{"compound": "Fe4Pt4Ni", "space_group": "I4/mmm, No. 139", "system": "(100) slab, slab thickness = 16.1 Å", "method": "DFT-r2SCAN", "density of states within about 0.2 eV of the Fermi level [states/eV per atom]": 0.725, "spin polarisation near the Fermi level [%]": -64.37, "largest spin moment on one atom [μB]": 3.257}
{"compound": "YCoAl2", "space_group": "Cmcm", "system": "(001) surface, 7.0 Å film", "method": "DFT-r2SCAN", "density of states within about 0.2 eV of the Fermi level [states/eV per atom]": 0.516}
{"compound": "Sr2CaAg6", "space_group": "P6/mmm, No. 191", "system": "(10-10) slab, slab thickness = 14.1 Å", "method": "AM05", "density of states within about 0.2 eV of the Fermi level [states/eV per atom]": 0.331}
{"compound": "Mg2PtPd3", "space_group": "Cmmm, No. 65", "system": "(010) slab, slab thickness = 6.1 Å", "method": "DFT-PBEsol", "density of states within about 0.2 eV of the Fermi level [states/eV per atom]": 0.849}
{"compound": "YSc2Pd4In", "space_group": "R-3m, No. 166", "method": "r²SCAN+D3(BJ)", "density of states within about 0.2 eV of the Fermi level [states/eV per atom]": 0.510}
{"compound": "SrCa3Zn2", "space_group": "P4/mmm", "method": "r²SCAN-L", "density of states within about 0.2 eV of the Fermi level [states/eV per atom]": 0.840}
{"compound": "Ga2AsSb", "space_group": "P2_1, No. 4", "system": "(001) slab, slab thickness = 10.9 Å", "method": "r²SCAN+SOC", "density of states within about 0.2 eV of the Fermi level [states/eV per atom]": 0.334}
{"compound": "Co3Pt3Ni", "space_group": "R3m, No. 160", "system": "(11-20) slab, slab thickness = 6.6 Å", "method": "DFT-PBEsol", "density of states within about 0.2 eV of the Fermi level [states/eV per atom]": 1.276, "spin polarisation near the Fermi level [%]": -51.79, "largest spin moment on one atom [μB]": 2.077}
{"compound": "NbAu4Ag", "space_group": "P4/mmm", "system": "(110) surface, 8.1 Å film", "method": "DFT-PBEsol", "density of states within about 0.2 eV of the Fermi level [states/eV per atom]": 0.609}
{"compound": "VRh5", "space_group": "Cmmm, No. 65", "system": "(010) slab, slab thickness = 16.9 Å", "method": "r²SCAN+SOC", "density of states within about 0.2 eV of the Fermi level [states/eV per atom]": 0.884}
{"compound": "NbMo2", "space_group": "I4/mmm, No. 139", "system": "(110) slab, slab thickness = 11.2 Å", "method": "BLYP", "remark": "doubtful", "density of states within about 0.2 eV of the Fermi level [states/eV per atom]": 0.717}
{"compound": "Si3C", "space_group": "P-6m2, No. 187", "method": "DFT-HSE06", "remark": "doubtful", "density of states within about 0.2 eV of the Fermi level [states/eV per atom]": 0.086}